## CaAu2O4 (I41/a), N on O's site
r2SCAN with HSE06 band edges results
trap level E_t − E_v (+/0): 0.50 eV
trap depth E_c − E_t (+/0): 2.85 eV
trap level E_t − E_v (0/-): 2.56 eV
trap depth E_c − E_t (0/-): 0.79 eV